First-principles data

When TiNi (Pm-3m) is measured, the bulk modulus is 140 GPa (B2). Calculations on TiNi austenite with DFT-PBEsol yield a B0 of 175 GPa.
Calculations on Al4InN5 in R-3m with DFT-PBEsol yield a B0 of 242 GPa.